Relaxed structures from a DFT study of Ag on Si's site at the 30° Shockley partial in Si (Fd-3m)

They can include metastable forms and reference structures, such as a clean host or a free molecule. Learned potentials proposed many of the starting structures, and made any amorphous part.

The defect in the dipole's cell (AgSi575, net moment 1 μB), relaxed in r2SCAN:
576
Lattice="20.5541 -18.8822 0.9265 19.5229 18.8822 -0.7957 0 0 15.3992" pbc="T T T"
Si 11.99 9.032 -0.329
Si 27.568 9.823 -0.255
Si 16.5 5.89 -0.157
Si 25.387 6.667 -0.164
Si 25.364 9.017 -0.179
Si 14.229 9.816 -0.215
Si 14.251 12.188 -0.206
Si 16.552 3.533 -0.087
Si 23.234 3.528 -0.062
Si 23.176 5.88 -0.12
Si 18.726 6.668 -0.125
Si 18.706 9.025 -0.145
Si 20.93 9.806 -0.136
Si 20.937 12.163 -0.112
Si 23.157 12.948 -0.133
Si 16.495 12.959 -0.13
Si 16.547 15.321 -0.062
Si 23.191 15.305 -0.071
Si 21.025 2.739 -0.043
Si 18.793 16.107 -0.03
Si 12.38 -0.411 0.14
Si 18.92 -0.398 0.083
Si 14.553 0.389 0.067
Si 21.127 0.385 0.066
Si 25.767 -2.75 0.25
Si 12.422 -2.778 0.267
Si 10.288 -6.034 0.44
Si 10.284 -3.726 0.437
Si 30.293 -3.481 0.398
Si 30.303 -5.863 0.48
Si 8.048 -6.727 0.559
Si 32.55 -2.754 0.631
Si 5.875 -2.773 0.67
Si 5.95 -0.392 0.846
Si 3.785 0.408 0.937
Si 39.532 -0.408 1.071
Si 37.337 0.401 1.109
Si 4.062 2.763 1.161
Si 6.331 3.529 1.24
Ag 32.821 -0.409 1.292
Si 6.375 5.893 1.315
Si 33.125 3.598 1.454
Si 33.135 5.94 1.49
Si 8.625 6.648 1.513
Si 28.707 6.712 1.626
Si 28.691 9.052 1.64
Si 10.873 9.846 1.567
Si 9.186 -0.623 1.716
Si 10.951 2.694 1.677
Si 30.932 2.824 1.722
Si 13.136 5.881 1.673
Si 26.511 5.891 1.75
Si 15.354 9.035 1.723
Si 13.174 3.517 1.758
Si 26.56 3.536 1.807
Si 19.845 5.88 1.808
Si 15.366 6.671 1.751
Si 22.063 6.662 1.804
Si 22.039 9.016 1.785
Si 17.587 9.812 1.774
Si 24.255 9.798 1.753
Si 24.254 12.147 1.773
Si 17.602 12.173 1.797
Si 19.833 12.954 1.82
Si 24.494 0.387 1.949
Si 17.683 2.744 1.861
Si 24.36 2.741 1.862
Si 19.901 3.525 1.869
Si 19.88 15.312 1.888
Si 22.107 16.106 1.877
Si 15.6 -0.4 2.041
Si 22.284 -0.402 1.981
Si 28.909 -0.381 1.99
Si 11.247 0.368 2.036
Si 17.806 0.391 2.003
Si 17.96 -16.113 2.098
Si 20.186 -15.319 2.079
Si 20.181 -3.535 2.111
Si 15.727 -2.754 2.128
Si 22.4 -2.754 2.116
Si 20.238 -12.961 2.153
Si 15.821 -12.157 2.208
Si 22.468 -12.179 2.166
Si 15.822 -9.808 2.233
Si 22.486 -9.819 2.195
Si 18.038 -9.025 2.193
Si 24.718 -9.042 2.24
Si 18.016 -6.672 2.179
Si 24.709 -6.679 2.218
Si 13.571 -5.905 2.245
Si 20.234 -5.89 2.168
Si 13.528 -3.552 2.192
Si 26.913 -3.53 2.212
Si 26.942 -5.894 2.292
Si 9.169 -2.883 2.328
Si 29.143 -2.713 2.284
Si 29.199 -9.851 2.394
Si 11.389 -9.065 2.356
Si 11.376 -6.727 2.375
Si 31.44 -6.65 2.443
Si 6.942 -5.957 2.502
Si 6.96 -3.618 2.544
Si 30.957 0.605 2.541
Si 33.676 -5.854 2.613
Si 33.697 -3.458 2.641
Si 7.255 0.366 2.694
Si 35.971 -2.742 2.778
Si 2.713 -0.408 2.854
Si 0.522 0.4 2.903
Si 36.148 -0.374 2.985
Si 7.477 2.706 3.148
Si 34.002 0.567 3.236
Si 34.2 2.881 3.388
Si 32.031 6.717 3.438
Si 9.748 3.433 3.533
Si 9.753 5.825 3.471
Si 11.99 9.035 3.519
Si 29.801 3.716 3.587
Si 29.792 6.025 3.566
Si 11.988 6.652 3.57
Si 14.223 9.835 3.625
Si 27.584 9.809 3.592
Si 14.236 12.214 3.632
Si 14.32 2.736 3.724
Si 27.664 2.764 3.738
Si 16.495 5.885 3.692
Si 23.186 5.88 3.726
Si 18.722 6.666 3.723
Si 25.397 6.671 3.68
Si 18.706 9.024 3.701
Si 25.37 9.022 3.668
Si 20.93 9.807 3.711
Si 20.943 12.165 3.733
Si 23.166 12.95 3.712
Si 16.483 12.973 3.714
Si 21.032 2.74 3.803
Si 16.546 3.526 3.764
Si 23.241 3.525 3.783
Si 16.523 15.337 3.779
Si 23.213 15.308 3.772
Si 18.77 16.112 3.819
Si 18.962 -0.396 3.919
Si 25.541 -0.402 3.921
Si 14.442 0.386 3.947
Si 21.168 0.387 3.901
Si 27.722 0.396 3.867
Si 21.273 -16.115 3.995
Si 23.515 -15.321 4.019
Si 19.059 -2.75 4.026
Si 12.229 -0.429 4.045
Si 16.902 -15.281 4.054
Si 23.574 -12.962 4.094
Si 16.924 -12.933 4.119
Si 19.143 -12.158 4.088
Si 19.149 -9.805 4.116
Si 21.372 -9.028 4.117
Si 21.353 -6.673 4.102
Si 16.904 -5.891 4.106
Si 23.578 -5.897 4.128
Si 16.851 -3.538 4.052
Si 23.53 -3.54 4.063
Si 12.416 -2.775 4.123
Si 25.753 -2.75 4.101
Si 25.817 -12.188 4.157
Si 25.843 -9.82 4.179
Si 14.714 -9.027 4.169
Si 14.693 -6.679 4.158
Si 28.093 -6.658 4.245
Si 12.509 -9.833 4.253
Si 28.084 -9.038 4.293
Si 10.245 -5.915 4.295
Si 30.33 -5.831 4.338
Si 10.226 -3.554 4.299
Si 30.345 -3.438 4.276
Si 8.046 -6.726 4.409
Si 5.917 -2.793 4.51
Si 32.623 -2.686 4.612
Si 6.13 -0.431 4.631
Si 3.922 0.391 4.737
Si 39.45 -0.4 4.925
Si 30.899 0.654 4.931
Si 37.24 0.41 4.977
Si 4.082 2.754 4.998
Si 32.962 -0.365 5.109
Si 6.345 3.519 5.073
Si 6.385 5.887 5.156
Si 33.119 3.675 5.325
Si 33.133 5.997 5.363
Si 8.631 6.646 5.357
Si 10.874 9.845 5.417
Si 10.924 2.68 5.541
Si 30.921 2.922 5.457
Si 13.127 5.87 5.525
Si 28.698 6.726 5.526
Si 28.688 9.061 5.516
Si 13.16 3.502 5.611
Si 26.503 5.898 5.606
Si 15.36 6.667 5.595
Si 22.065 6.662 5.648
Si 15.351 9.034 5.56
Si 22.039 9.014 5.632
Si 17.586 9.811 5.617
Si 24.255 9.795 5.601
Si 24.25 12.144 5.626
Si 17.603 12.173 5.633
Si 17.688 2.744 5.705
Si 24.349 2.744 5.72
Si 19.904 3.526 5.715
Si 26.547 3.545 5.657
Si 19.848 5.88 5.654
Si 19.835 12.954 5.661
Si 19.886 15.313 5.722
Si 22.116 16.107 5.712
Si 15.635 -0.4 5.845
Si 28.944 -0.359 5.766
Si 17.832 0.392 5.823
Si 24.453 0.39 5.841
Si 20.179 -15.319 5.935
Si 22.254 -0.402 5.858
Si 17.947 -16.111 5.963
Si 20.233 -12.96 6.005
Si 22.464 -12.174 6.019
Si 22.486 -9.815 6.046
Si 18.041 -9.018 6.047
Si 18.015 -6.667 6.035
Si 20.233 -5.888 6.021
Si 13.534 -3.555 6.041
Si 20.178 -3.534 5.964
Si 15.732 -2.754 5.969
Si 22.395 -2.754 5.969
Si 11.093 0.348 5.986
Si 15.829 -12.14 6.063
Si 15.825 -9.795 6.088
Si 24.719 -9.036 6.092
Si 24.713 -6.673 6.068
Si 13.576 -5.907 6.088
Si 26.947 -5.882 6.141
Si 26.916 -3.516 6.062
Si 29.151 -2.695 6.134
Si 29.201 -9.853 6.243
Si 11.388 -9.066 6.183
Si 11.379 -6.729 6.176
Si 31.444 -6.653 6.301
Si 9.144 -2.876 6.305
Si 6.937 -5.961 6.355
Si 6.943 -3.624 6.421
Si 33.687 -5.884 6.489
Si 33.722 -3.512 6.554
Si 2.761 -0.405 6.638
Si 7.095 0.392 6.642
Si 35.988 -2.757 6.653
Si 0.562 0.4 6.696
Si 36.157 -0.395 6.922
Si 9.145 -0.622 6.957
Si 7.448 2.723 7.016
Si 33.961 0.432 7.089
Si 34.162 2.794 7.203
Si 9.746 5.828 7.324
Si 32.022 6.744 7.308
Si 9.733 3.441 7.388
Si 29.838 3.583 7.444
Si 29.822 5.935 7.423
Si 11.984 6.648 7.42
Si 11.992 9.028 7.367
Si 27.568 9.825 7.446
Si 16.501 5.888 7.535
Si 25.385 6.67 7.535
Si 18.707 9.024 7.546
Si 25.363 9.019 7.52
Si 14.232 9.811 7.476
Si 14.257 12.179 7.485
Si 14.334 2.736 7.57
Si 27.657 2.772 7.585
Si 16.554 3.532 7.609
Si 23.231 3.529 7.637
Si 23.175 5.882 7.579
Si 18.727 6.667 7.57
Si 20.931 9.805 7.559
Si 20.938 12.162 7.58
Si 23.158 12.947 7.562
Si 16.5 12.952 7.563
Si 16.558 15.311 7.63
Si 23.191 15.304 7.622
Si 27.822 0.424 7.687
Si 21.022 2.741 7.656
Si 18.801 16.105 7.666
Si 21.286 -16.117 7.837
Si 12.382 -0.411 7.84
Si 18.919 -0.396 7.782
Si 25.62 -0.396 7.755
Si 14.555 0.389 7.767
Si 21.125 0.387 7.764
Si 16.862 -15.308 7.911
Si 23.527 -15.326 7.857
Si 23.58 -12.966 7.937
Si 19.132 -12.171 7.94
Si 16.842 -3.534 7.905
Si 23.531 -3.537 7.912
Si 19.05 -2.749 7.878
Si 16.91 -12.952 7.973
Si 25.822 -12.196 8.001
Si 19.146 -9.814 7.967
Si 25.844 -9.826 8.026
Si 14.708 -9.025 8.024
Si 21.37 -9.031 7.968
Si 14.683 -6.677 8.013
Si 21.354 -6.674 7.952
Si 16.894 -5.887 7.959
Si 23.58 -5.894 7.977
Si 12.423 -2.779 7.966
Si 25.756 -2.748 7.95
Si 12.49 -9.799 8.115
Si 28.082 -9.043 8.141
Si 28.087 -6.662 8.094
Si 10.289 -6.036 8.141
Si 10.284 -3.727 8.137
Si 30.327 -3.447 8.134
Si 30.322 -5.838 8.19
Si 8.048 -6.726 8.259
Si 5.876 -2.776 8.365
Si 32.598 -2.713 8.492
Si 5.951 -0.394 8.534
Si 3.787 0.408 8.621
Si 39.56 -0.411 8.754
Si 37.375 0.398 8.8
Si 4.062 2.762 8.857
Si 6.331 3.527 8.938
Si 32.819 -0.38 8.992
Si 6.376 5.892 9.014
Si 33.118 3.614 9.168
Si 33.133 5.952 9.202
Si 8.625 6.644 9.211
Si 28.696 6.731 9.343
Si 10.875 9.835 9.265
Si 9.183 -0.624 9.413
Si 10.95 2.692 9.376
Si 30.911 2.878 9.392
Si 13.137 5.877 9.371
Si 15.369 6.662 9.445
Si 15.36 9.021 9.412
Si 28.685 9.066 9.35
Si 13.175 3.514 9.457
Si 26.547 3.547 9.513
Si 19.844 5.882 9.508
Si 26.503 5.9 9.454
Si 22.062 6.663 9.504
Si 22.037 9.017 9.484
Si 17.591 9.804 9.469
Si 24.254 9.799 9.454
Si 24.252 12.148 9.472
Si 17.611 12.162 9.489
Si 19.839 12.949 9.515
Si 17.683 2.746 9.56
Si 24.351 2.745 9.566
Si 19.901 3.527 9.57
Si 19.89 15.305 9.582
Si 22.115 16.103 9.573
Si 15.602 -0.398 9.742
Si 22.27 -0.401 9.687
Si 28.834 -0.377 9.673
Si 11.245 0.366 9.735
Si 17.808 0.393 9.705
Si 24.472 0.391 9.66
Si 17.967 -16.116 9.8
Si 20.191 -15.319 9.778
Si 20.177 -3.535 9.811
Si 15.727 -2.752 9.829
Si 22.393 -2.754 9.816
Si 20.24 -12.962 9.852
Si 15.822 -12.154 9.915
Si 22.469 -12.179 9.866
Si 15.822 -9.806 9.937
Si 22.486 -9.82 9.895
Si 18.038 -9.025 9.895
Si 24.718 -9.042 9.939
Si 18.015 -6.672 9.88
Si 24.707 -6.68 9.917
Si 13.571 -5.902 9.948
Si 20.232 -5.89 9.868
Si 13.528 -3.55 9.894
Si 26.9 -3.53 9.913
Si 26.938 -5.893 9.992
Si 9.168 -2.883 10.027
Si 29.124 -2.709 9.991
Si 30.898 0.612 9.984
Si 29.199 -9.856 10.093
Si 11.386 -9.058 10.07
Si 11.375 -6.721 10.082
Si 31.45 -6.665 10.145
Si 6.941 -5.957 10.203
Si 6.958 -3.618 10.244
Si 33.701 -5.914 10.328
Si 33.749 -3.55 10.386
Si 7.249 0.363 10.39
Si 36.017 -2.781 10.489
Si 2.735 -0.41 10.543
Si 0.553 0.397 10.588
Si 36.301 -0.427 10.709
Si 34.137 0.372 10.818
Si 7.475 2.703 10.846
Si 34.203 2.752 11.033
Si 9.746 3.429 11.231
Si 9.751 5.82 11.17
Si 32.033 6.707 11.152
Si 11.992 9.022 11.217
Si 29.799 3.71 11.285
Si 29.791 6.02 11.27
Si 11.987 6.643 11.268
Si 14.235 9.795 11.324
Si 27.581 9.812 11.302
Si 14.262 12.156 11.33
Si 14.319 2.737 11.425
Si 27.659 2.767 11.436
Si 16.495 5.885 11.393
Si 23.184 5.882 11.43
Si 18.722 6.666 11.424
Si 25.394 6.675 11.387
Si 18.705 9.023 11.402
Si 25.367 9.025 11.371
Si 20.93 9.806 11.412
Si 20.943 12.164 11.434
Si 16.5 12.94 11.414
Si 23.166 12.95 11.414
Si 21.031 2.742 11.506
Si 16.545 3.527 11.464
Si 23.24 3.528 11.489
Si 16.556 15.297 11.484
Si 23.213 15.308 11.474
Si 18.794 16.099 11.519
Si 18.961 -0.395 11.624
Si 25.533 -0.401 11.627
Si 14.441 0.387 11.648
Si 21.167 0.389 11.61
Si 27.707 0.4 11.571
Si 21.278 -16.117 11.694
Si 23.518 -15.323 11.718
Si 19.058 -2.749 11.727
Si 12.227 -0.427 11.746
Si 16.884 -15.319 11.751
Si 16.917 -12.962 11.818
Si 23.575 -12.964 11.793
Si 19.136 -12.174 11.787
Si 19.144 -9.817 11.815
Si 21.367 -9.035 11.817
Si 21.348 -6.678 11.801
Si 16.903 -5.892 11.807
Si 23.573 -5.901 11.827
Si 16.85 -3.539 11.753
Si 23.521 -3.544 11.761
Si 12.415 -2.773 11.824
Si 25.739 -2.75 11.799
Si 25.817 -12.191 11.856
Si 25.842 -9.824 11.877
Si 14.713 -9.029 11.872
Si 14.693 -6.68 11.86
Si 28.089 -6.667 11.94
Si 12.511 -9.84 11.961
Si 28.082 -9.046 11.99
Si 10.242 -5.91 11.999
Si 30.327 -5.849 12.03
Si 10.223 -3.55 12.001
Si 30.342 -3.462 11.967
Si 8.044 -6.723 12.114
Si 5.916 -2.793 12.211
Si 32.632 -2.752 12.299
Si 6.13 -0.431 12.334
Si 3.921 0.389 12.441
Si 30.965 0.591 12.443
Si 39.531 -0.416 12.625
Si 33.023 -0.435 12.708
Si 37.354 0.39 12.667
Si 4.081 2.753 12.699
Si 6.344 3.516 12.773
Si 6.383 5.884 12.855
Si 33.148 3.575 12.998
Si 30.942 2.843 13.112
Si 33.146 5.924 13.051
Si 8.629 6.64 13.056
Si 10.872 9.833 13.114
Si 10.922 2.68 13.242
Si 13.127 5.869 13.227
Si 28.705 6.71 13.235
Si 28.691 9.05 13.22
Si 13.159 3.501 13.312
Si 26.505 5.895 13.309
Si 15.361 6.662 13.302
Si 15.354 9.026 13.272
Si 22.037 9.016 13.335
Si 17.588 9.806 13.324
Si 24.252 9.797 13.305
Si 24.248 12.145 13.329
Si 17.607 12.166 13.345
Si 29.006 -0.367 13.416
Si 17.687 2.746 13.408
Si 24.355 2.742 13.424
Si 19.903 3.527 13.418
Si 26.554 3.542 13.362
Si 19.846 5.882 13.356
Si 22.063 6.663 13.351
Si 19.838 12.951 13.367
Si 19.891 15.308 13.432
Si 22.119 16.106 13.417
Si 15.633 -0.4 13.546
Si 17.83 0.393 13.526
Si 20.182 -15.32 13.635
Si 22.264 -0.402 13.566
Si 24.467 0.388 13.555
Si 17.958 -16.125 13.657
Si 20.235 -12.964 13.704
Si 22.464 -12.177 13.718
Si 22.484 -9.818 13.745
Si 18.037 -9.028 13.746
Si 18.014 -6.674 13.734
Si 20.231 -5.892 13.721
Si 13.534 -3.555 13.741
Si 20.177 -3.537 13.665
Si 26.906 -3.522 13.75
Si 15.731 -2.754 13.67
Si 22.394 -2.756 13.671
Si 11.09 0.349 13.686
Si 15.826 -12.162 13.759
Si 15.822 -9.811 13.786
Si 24.717 -9.039 13.79
Si 24.71 -6.676 13.765
Si 13.575 -5.907 13.788
Si 26.943 -5.889 13.835
Si 29.138 -2.708 13.81
Si 29.198 -9.86 13.941
Si 11.388 -9.067 13.885
Si 11.378 -6.73 13.877
Si 31.441 -6.669 13.995
Si 9.142 -2.872 14.007
Si 6.934 -5.958 14.059
Si 6.941 -3.621 14.124
Si 33.699 -5.941 14.165
Si 33.742 -3.589 14.215
Si 36.003 -2.787 14.335
Si 7.091 0.393 14.348
Si 2.77 -0.406 14.355
Si 0.573 0.395 14.419
Si 36.244 -0.428 14.563
Si 9.142 -0.62 14.661
Si 34.057 0.298 14.692
Si 7.447 2.723 14.718
Si 34.162 2.693 14.904
Si 9.745 5.83 15.025
Si 32.033 6.713 14.986
Si 9.732 3.442 15.089
Si 29.878 3.511 15.135
Si 29.843 5.882 15.115
Si 11.983 6.651 15.121
Si 14.332 2.737 15.271
Si 27.678 2.757 15.281
Si 27.904 0.414 15.377
Si 21.285 -16.119 15.539
Si 25.675 -0.398 15.454
Si 16.849 -15.338 15.603
Si 23.526 -15.328 15.559
Si 23.577 -12.969 15.637
Si 19.127 -12.181 15.638
Si 16.842 -3.537 15.604
Si 23.538 -3.536 15.611
Si 19.05 -2.751 15.578
Si 16.904 -12.974 15.669
Si 25.819 -12.201 15.701
Si 19.143 -9.821 15.665
Si 25.838 -9.833 15.725
Si 14.707 -9.033 15.719
Si 21.368 -9.035 15.667
Si 14.682 -6.683 15.71
Si 21.355 -6.676 15.651
Si 16.893 -5.891 15.657
Si 23.583 -5.895 15.676
Si 12.494 -9.821 15.803
Si 28.075 -9.056 15.839
Si 28.073 -6.68 15.789
